Q: What does DFT (r2SCAN) give for CaGeSi3 (R3m, no. 160)?
A: The E_form is -0.28 eV atom⁻¹.

Q: What does DFT (r2SCAN) give for CeFe8Ni4 (I4/mmm, no. 139)?
A: The E_form is -0.08 eV atom⁻¹.

Task: estimate the DFT (r2SCAN) result for TlFeS2 (I-42d, no. 122).
Answer: E_form -0.54 eV atom⁻¹

Task: estimate the DFT (r2SCAN) result for K4LiIO6 (C2/m, no. 12).
Answer: E_form -1.41 eV atom⁻¹

Q: What does DFT-PBE give for Ni2Hf2Ta3O13 (Pm, no. 6)?
A: The E_form is -2.55 eV atom⁻¹.

Q: What does r²SCAN+U give for SrNiTeO6 (P63)?
A: The E_form is -1.61 eV atom⁻¹.

Task: estimate the DFT-PBE result for BaGeOS2 (P2_12_12_1, no. 19).
Answer: E_form -1.55 eV atom⁻¹

Q: What does DFT-PBE give for Li2IrAl (F-43m, no. 216)?
A: The E_form is -0.47 eV atom⁻¹.

Q: What does r²SCAN+rVV10 give for actinium chloride (AcCl3) (P6_3/m, no. 176)?
A: The E_form is -2.96 eV atom⁻¹.

Q: What does DFT (r2SCAN) give for PrFeCo4 (P-6m2)?
A: The E_form is -0.01 eV atom⁻¹.

Q: What does r²SCAN+rVV10 give for Na2PdI4 (P21/m) (no spin)?
A: The E_form is -0.86 eV atom⁻¹.

Task: estimate the DFT (r2SCAN) result for LaFe4Al8 (I4/mmm, no. 139).
Answer: E_form -0.34 eV atom⁻¹

Task: estimate the DFT (r2SCAN) result for Gd4Fe9Co5 (R-3m, no. 166).
Answer: E_form -0.08 eV atom⁻¹

Task: estimate the DFT-PBE result for Cr2BPS6 (R3, no. 146).
Answer: E_form -0.59 eV atom⁻¹

Q: What does DFT (r2SCAN) give for TiV2O7 (C2/m, no. 12)?
A: The E_form is -2.73 eV atom⁻¹.

Q: What does DFT (r2SCAN) give for NaTl2Fe3O6 (P1, no. 1)?
A: The E_form is -1.43 eV atom⁻¹.

Q: What does r²SCAN+rVV10 give for calcium arsenide (Ca3As2) (P-4m2, no. 115)?
A: The E_form is -1.30 eV atom⁻¹.

Task: estimate the DFT (r2SCAN) result for SrIr4B4 (I4/m).
Answer: E_form -0.44 eV atom⁻¹

Task: estimate the DFT (r2SCAN) result for Li6GdAg3 (C2/m, no. 12).
Answer: E_form -0.11 eV atom⁻¹

Q: What does DFT-PBE give for Zr2CH2 (P-3m1, no. 164)?
A: The E_form is -0.81 eV atom⁻¹.

Task: estimate the DFT (r2SCAN) result for CeCoGe (P4/nmm, no. 129).
Answer: E_form -0.58 eV atom⁻¹

Q: What does DFT (r2SCAN) give for BaReO4 (I4_1/a, no. 88)?
A: The E_form is -2.35 eV atom⁻¹.

Task: estimate the DFT (r2SCAN) result for Ti4WSi3 (P-31m).
Answer: E_form -0.74 eV atom⁻¹

Q: What does DFT (r2SCAN) give for BaBe2Si2O7 (C2, no. 5)?
A: The E_form is -3.15 eV atom⁻¹.

Q: What does r²SCAN+rVV10 give for K3Au4Te4 (P-6m2, no. 187) (spin-restricted)?
A: The E_form is -0.55 eV atom⁻¹.

Task: estimate the hybrid DFT (HSE06) result for CsCuZn2Se3 (Ama2, no. 40).
Answer: E_form -0.84 eV atom⁻¹

Q: What does HSE06+D3 give for AgAu4I5 (I-42m)?
A: The E_form is 0.00 eV atom⁻¹.

Q: What does DFT (r2SCAN) give for Cu2MnIn (Fm-3m, no. 225)?
A: The E_form is -0.06 eV atom⁻¹.

Task: estimate the r²SCAN+rVV10 result for holmium oxybromide (HoOBr) (P4/nmm, no. 129).
Answer: E_form -3.32 eV atom⁻¹

Q: What does DFT-PBE give for Li2RhSi3 (P6_3/mmc, no. 194)?
A: The E_form is -0.48 eV atom⁻¹.

Task: estimate the DFT (r2SCAN) result for TiCrH4 (C2/m, no. 12).
Answer: E_form -0.19 eV atom⁻¹

Task: estimate the DFT (r2SCAN) result for L12 LuAl3.
Answer: E_form -0.45 eV atom⁻¹